DFT results

Formula	Symmetry	System	Theory	Result
Ca3SbO	Pm-3m, #221	spin-orbit: if heavy	Eliashberg theory (on r²SCAN's linear response, with PBEsol's spin-orbit correction)	superconducting temperature by isotropic Eliashberg theory in r2SCAN, with any correction for spin-orbit coupling 0.2 K; superconducting temperature by anisotropic Eliashberg theory in r2SCAN, with any correction for spin-orbit coupling 0.3 K; electron-phonon coupling λ 0.39; logarithmic mean energy of the phonons that couple 17.0 meV; Sommerfeld coefficient γ in r2SCAN, with any correction for spin-orbit coupling 8.67 mJ/(mol K²); London penetration depth without defects in r2SCAN, with any correction for spin-orbit coupling 67 nm
Li3Nb4Ru3RhGe4	P-43m, #215	-	HSE06	calculated least direct gap 1.90 eV; density 8.28 g/cm³
AuAlO2	R-3m, #166	-	r²SCAN+rVV10	shear modulus 77 GPa; Young's modulus 206 GPa
NiRh2O4	Imma, #74	-	r²SCAN+U	largest atomic moment 1.63 μB; magnetisation 0.00 T; lead of parallel spins over the best other order -5 meV per magnetic atom
Si19As4	P3m1, #156	-	r²SCANh	net moment 0.00 μB/atom
Sc4GeS3	P4/mmm	spin-orbit: if heavy	anisotropic Eliashberg theory in r²SCAN	superconducting temperature by anisotropic Eliashberg theory in r2SCAN, with any correction for spin-orbit coupling 3.6 K
Bi2O3	Fd-3m, #227	-	HSE06 with spin-orbit coupling where it matters, at 300 K	density-of-states mass of the electrons in HSE06 0.93 mₑ
NaZnSnSb	P21, #4	-	r2SCAN	density 5.13 g/cm³; cohesive energy 2.33 eV/atom
Ag2CdSiO4(1 0 1) surface	I-4, #82	-	r2SCAN	surface energy 0.55 J/m2
NbW3	Fm-3m	-	r2SCAN	bulk modulus 284 GPa
3C-SiC	F-43m, #216	bands: hse06, direction: fastest, kelvin: 300, field: 100, length: 50	ensemble Monte Carlo (on r²SCAN's valleys corrected by HSE06)	maximum drift velocity of electrons 2.65 10⁷ cm/s; field at which electrons reach 90% of their maximum velocity 160 kV/cm; fall of the electrons' velocity between the field of its maximum and twice that field 18 %; drift velocity of electrons at 100 kV/cm 2.13 10⁷ cm/s; mean energy of electrons at 100 kV/cm 0.106 eV; mean velocity of electrons over their first 50 nm at 100 kV/cm 1.98 10⁷ cm/s
Y2ON	I41/amd, #141	-	r2SCAN	bulk modulus 166 GPa
D022 TiAl3(1 1 0) surface	-	-	r2SCAN	work function 4.18 eV
Y6ZrN7	R-3, #148	-	r2SCAN	energy of formation -1.98 eV/atom
LiAg2AuSi2P4	C2, #5	temperature: 300, mass of: Au, mass: 107.9	Boltzmann equation in r²SCAN, with Au's mass set to 107.9	mean width of the phonons, as a share of their frequency, at 300 K by the Boltzmann equation in r2SCAN, with one element's mass changed 13.5 %
pyrochlore AlF3	-	-	r2SCAN	net moment 0.00 μB/atom